compound & system & method & ground-state Bader charge of Sr [e] & Bader charge difference Δq of Sr (defective minus pristine crystal) [e] \\
\hline
antiferrodistortive strontium titanate & H–Al complex (H$_{\mathrm{i}}$–Al$_{\mathrm{Ti}}$), charge 0, atom: Sr with 1 H at 2.40 Å and 12 O at 2.57 to 3.00 Å, 2.4 Å from the defect & r2SCAN & 1.61 & -0.02 \\